{"formula": "Cd3Zn3SeTe5", "sg": "P3m1", "case": "at 1.5 GPa", "xc": "DFT (PBEsol)", "remark": "without LO-TO splitting", "top zone-centre optical mode [cm⁻¹]": 224}
{"formula": "Cd₃GaIn₂P₃Se₃", "sg": "Cm", "xc": "HISS", "incompressibility [GPa]": 67}
{"formula": "Sr₂Ag₂Se₃ (strontium silver selenide)", "sg": "C2/m", "xc": "N12", "V/N [Å³/atom]": 25.2}
{"formula": "GeSi₉Sn₂", "sg": "P3m1", "case": "uniaxially strained by -1.2% along [0001]", "xc": "SevenNet-l3i5 (machine-learned potential)", "energy difference ΔE with respect to the unstrained lattice [meV atom⁻¹]": 1.053, "uniaxial stress (tension positive) [GPa]": -1.222}